DFT results

DFT-HSE06 predicts that Ni12PdFe3 (space group P4/mmm) has a net moment of 1.28 μB/atom.
DFT (LDA) gives Co8Ir (space group I4/mmm) a net moment of 1.31 μB/atom.
DFT-PBEsol gives NiCoFeMn (space group I-4m2) a net moment of 1.00 μB/atom. Measurements on NiCoFeMn (fcc, Fm-3m) find a saturation moment per atom of 0.19 μB (as-cast, not at 0 K).
rVV10 gives In4Fe (space group Im-3m) (spin-parallel state) a net moment of 0.37 μB/atom.
DFT-r2SCAN gives V3FeAg2O10 (space group Pm) a net moment of 0.31 μB/atom.
DFT (LDA) gives Cu2Co3Ho (space group P6/mmm) a net moment of 1.33 μB/atom.
HISS predicts that CrRaS2 (space group P4/nmm) ((001) biaxial strain, ε = +3%) has a net moment of 1.00 μB/atom.
HSEsol gives Cr4SnS8 (space group F-43m) (spins up-up-down-down) a net moment of 0.00 μB/atom.